Computed values

Compound; Symmetry; Theory; Remark; Nb2SbO7F–Ta2SbO7F mixing energy (Cmmm endmembers as reference) [meV atom⁻¹]
TaNbSbO7F; No. 38; SevenNet-0+D3(BJ) (machine-learned potential); doubtful: the cell and its end members may not have kept one structure; -0.035